First-principles data

Ge, $\mathrm{Au_{Ge}}$ defect, at the measured lattice, charge 0, spin 1/2, about Cs symmetry, nucleus: Ge with 4 Ge at 2.45 Å, 4.0 Å from the atom with the most spin, mean of 2 alike | DFT-HSE06 (remark: sensitive to the k-mesh; rough, as it's sensitive to the k-mesh; the isotropic part lacks core polarization) | isotropic ⁷³Ge hyperfine coupling a -6.62 MHz | axial ⁷³Ge hyperfine coupling b (A∥ = a + 2b) -2.21 MHz